scalar-relativistic r2SCAN gives the Fe–Ga pair (neutral atoms, isolated) (lowest electronic state found, interaction energy divided by the bare nuclear Coulomb repulsion) (remark: not checked against measurements) a screening function (2 Å apart) of -0.000189 and a screening function (2.2 Å apart) of -0.000340.
scalar-relativistic r2SCAN gives the Cr–Mn pair (neutral atoms, isolated) (lowest electronic state found, interaction energy divided by the bare nuclear Coulomb repulsion) (remark: not checked against measurements) a screening function (1.1 Å apart) of 0.00349, a screening function (1.2 Å apart) of 0.00199, a screening function (1.3 Å apart) of 0.00108, a screening function (1.4 Å apart) of 0.000592, a screening function (1.5 Å apart) of 0.000354 and a screening function (1.6 Å apart) of 0.000248.
scalar-relativistic r2SCAN predicts that the He–Zr pair (neutral atoms, isolated) (lowest electronic state found, interaction energy divided by the bare nuclear Coulomb repulsion) (remark: not checked against measurements; r2SCAN's free Zr atom has a configuration that isn't the lowest in CCSD(T)) has a screening function (1.2 Å apart) of 0.00954, a screening function (1.3 Å apart) of 0.00663, a screening function (1.4 Å apart) of 0.00450, a screening function (1.5 Å apart) of 0.00300, a screening function (1.6 Å apart) of 0.00196 and a screening function (1.8 Å apart) of 0.000813.
scalar-relativistic r2SCAN predicts that the Li–Mg pair (neutral atoms, isolated) (lowest electronic state found, interaction energy divided by the bare nuclear Coulomb repulsion) (remark: not checked against measurements) has a screening function (1.2 Å apart) of 0.0202, a screening function (1.3 Å apart) of 0.0170, a screening function (1.4 Å apart) of 0.0145, a screening function (1.5 Å apart) of 0.0123, a screening function (1.6 Å apart) of 0.0104 and a screening function (1.8 Å apart) of 0.00711.